Calculated properties

With r²SCAN, we obtain for Al$_5$Ba$_3$ in P6$_3$/mmc a plasma frequency along the a axis of 2.2 eV and a plasma frequency ω$_p$ along c of 2.9 eV.
With HSE06 with spin–orbit coupling, we obtain for holes in Ca2NH in Fd-3m a Seebeck coefficient at 900 K and a carrier concentration of 1e+18 cm⁻³ of 885 uV/K, a Seebeck coefficient at 900 K and a carrier concentration of 1e+19 cm⁻³ of 686 uV/K, a Seebeck coefficient at 900 K and a carrier concentration of 1e+20 cm⁻³ of 488 uV/K and a Seebeck coefficient at 900 K and a carrier concentration of 1e+21 cm⁻³ of 292 uV/K.